Calculations on a silicon dangling bond back-bonded to three carbon atoms near the interface of SiO2 with the (11-20) face of 4H-SiC (0.8 Å into the 4H-SiC from interface 1, total charge 0, reaction: Si-H + H2O → Si-OH + H2) with HSE06 + transition-state theory with a kT/h prefactor (remark: one path at one site in one model; more than one step, with one saddle converged; the products have a lower arrangement; not checked against measurements) yield a log10 of the backward rate constant in s⁻¹, including ZPE correction, at 125 °C of 8.9 and a log10 of the backward rate constant in s⁻¹, including ZPE correction, at 400 °C of 10.8. With HSE06 + transition-state theory with a kT/h prefactor, we obtain for an N-vacancy defect near the interface of pseudomorphically strained Al0.5Ga0.5N on GaN(0001) (1.0 Å into the Al0.5Ga0.5N from interface 1, the Ga face, (0001), of GaN against Al0.5Ga0.5N, total charge +2, reaction: H in the N vacancy → the vacancy + H on a nearby anion) (remark: one path at one site in one model; the products have a lower arrangement; not checked against measurements) a log10 of the backward rate constant in s⁻¹, including ZPE correction, at 125 °C of 4.2 and a log10 of the backward rate constant in s⁻¹, including ZPE correction, at 400 °C of 8.0. Calculations on a germanium dangling bond with two Si back-bonds and one Ge back-bond near the SiO2/Si0.5Ge0.5(001) interface, Si0.5Ge0.5 relaxed (0.9 Å into the Si0.5Ge0.5 from interface 1, total charge 0, reaction: Ge-H → bare Ge + H in a nearby bond) with r2SCAN + transition-state theory with a kT/h prefactor (remark: one path at one site in one model; the products have a lower arrangement; the same calculation in HSE06 missed its lab check) yield a log10 of the backward rate constant in s⁻¹, including ZPE correction, at 125 °C of 9.6 and a log10 of the backward rate constant in s⁻¹, including ZPE correction, at 400 °C of 11.2. With r2SCAN + transition-state theory with a kT/h prefactor, we obtain for an unsaturated bond on a Ge atom bonded to three other Ge atoms, close to the interface of GeO2 on Ge(111) (1.0 Å into the Ge from interface 1, total charge 0, reaction: Ge• + H2 → Ge-H + H) (remark: one path at one site in one model; the released atom ends up bonded, not free; may include a change elsewhere in the stack; not checked against measurements) a log10 of the backward rate constant in s⁻¹, including ZPE correction, at 125 °C of 3.3 and a log10 of the backward rate constant in s⁻¹, including ZPE correction, at 400 °C of 7.5. Calculations on a Ge dangling bond (backed by two Si and one Ge) near the interface of SiO2 on relaxed Si0.25Ge0.75(001) (1.4 Å into the Si0.25Ge0.75 from interface 1, total charge 0, reaction: Ge• + NH3 → Ge-NH2 + H) with HISS + transition-state theory with a kT/h prefactor (remark: one path at one site in one model; the bonds that change differ from those named; the released atom ends up bonded, not free; an end point may not be fully relaxed; the products have a lower arrangement; not checked against measurements) yield a log10 of the backward rate constant in s⁻¹, including ZPE correction, at 125 °C of 0.6 and a log10 of the backward rate constant in s⁻¹, including ZPE correction, at 400 °C of 5.8. With RPBE + transition-state theory with a kT/h prefactor, we obtain for a regular Si-O bond near the interface of HfO2/SiO2 on Si(110) (1.0 Å into the amorphous SiO2 from interface 1, the upper (110) face of Si against SiO2, total charge 0, reaction: among the atoms of Si-O + H2, a step that breaks H-H and forms O-H and Si-H) (remark: one path at one site in one model; a more direct path may be much lower; may include a change elsewhere in the stack; not checked against measurements) a log10 of the backward rate constant in s⁻¹, including ZPE correction, at 125 °C of 9.3 and a log10 of the backward rate constant in s⁻¹, including ZPE correction, at 400 °C of 11.0. With r2SCAN + transition-state theory with a kT/h prefactor, we obtain for a normal Zn-O bond close to the amorphous Al2O3/ZnO(11-20) interface (0.1 Å into the ZnO from interface 1, total charge 0, reaction: Zn-O + H2 → Zn-H + H-O) (remark: one path at one site in one model; not checked against measurements) a log10 of the backward rate constant in s⁻¹, including ZPE correction, at 125 °C of 8.0 and a log10 of the backward rate constant in s⁻¹, including ZPE correction, at 400 °C of 10.2. With HSE06 + transition-state theory with a kT/h prefactor, we obtain for an unsaturated bond on a Si atom bonded to three other Si atoms, close to the interface of Al2O3 on Si(001) (0.5 Å into the Si from interface 2, the lower (001) face of Si against Al2O3, total charge 0, reaction: among the atoms of Si-Cl + H2O, a step that breaks Si-Cl, Al-O and O-H and forms Si-O, Al-Cl and O-H) (remark: one path at one site in one model; a more direct path may be much lower; more than one step, with one saddle converged; the products have a lower arrangement; not checked against measurements) a log10 of the backward rate constant in s⁻¹, including ZPE correction, at 125 °C of -0.4 and a log10 of the backward rate constant in s⁻¹, including ZPE correction, at 400 °C of 5.3.